Simulation summary

Task: estimate the LDA result for AlCoTa (P-62m) (remark: doubtful: it includes the strain energy of another functional's geometry).
Answer: formation energy -0.42 eV atom⁻¹

Task: estimate the PBEsol result for Ge5Si5C2 (Cm).
Answer: formation energy 0.35 eV atom⁻¹

Q: What does r²SCAN+rVV10 give for V4ZrSe10 (P-3m1)?
A: The volume is 21.3 Å3/atom.

Q: What does HSE06 give for Zr2NbSb (P4/mmm) (remark: doubtful: it includes the strain energy of another functional's geometry)?
A: The formation energy is -0.49 eV atom⁻¹.

Task: estimate the r²SCAN+rVV10 result for RhHfGe (Pnma).
Answer: formation energy -0.96 eV atom⁻¹

Q: What does PBEsol give for Ga4Mn4WCr3Mo4 (P-43m)?
A: The magnetic moment per atom is 0.49 μB/atom.

Task: estimate the PET-OMat-S (machine-learned potential) result for CoAg4 (Ibam).
Answer: bulk elastic modulus 91 GPa

Q: What does MACE-MPA-0 (machine-learned potential) give for IrFeHf2 (P4/mmm)?
A: The elastic constant C44 is 73.39 GPa, the Poisson's ratio (Hill) is 0.339, the polycrystalline P-wave velocity is 3.905 km/s, the shear sound speed (polycrystalline) is 1.928 km/s and the Θ_D (elastic) is 252.4 K.

Task: estimate the optB86b-vdW result for BaLuP2O8 (P-3m1) (-2% biaxial strain in the (0001) plane).
Answer: density of states within about 0.4 eV of the Fermi energy 0.753 states/eV per atom

Task: estimate the r2SCAN result for tetragonal palladium difluoride (remark: without LO-TO splitting).
Answer: top zone-centre optical mode 424 cm⁻¹

Q: What does r²SCAN+D3(BJ)-ATM give for Al2Ga2Sc3N7 (R3m) (+2.4% uniaxial strain along [11-20], other dimensions held) (remark: doubtful)?
A: The electron effective mass is 0.44 m0.

Task: estimate the MACE-MPA-0 (machine-learned potential) result for RhCo4Ni (P3m1).
Answer: formation energy 0.05 eV atom⁻¹

Q: What does MACE-MPA-0 (machine-learned potential) give for Hg6S3Se2Te (R3m)?
A: The lowest zone-centre optic mode frequency (negative when imaginary) is 15.34 cm⁻¹.

Q: What does r2SCAN give for Ca2MoO5 (C2) (-2.25% biaxial strain in the (001) plane, other dimensions held)?
A: The strain energy E_s is 8.983 meV atom⁻¹ and the average of the two in-plane principal stresses (tension taken as positive) is -3.995 GPa.

Q: What does PBEsol give for μ-Nb6Fe7 (R-3m)?
A: The volume is 13.5 Å3/atom.

Task: estimate the HSE06 result for MgCoMn2 (F-43m) (on the lattice of Mn2CoAl) (remark: doubtful).
Answer: maximum site-projected spin moment 3.845 Bohr magnetons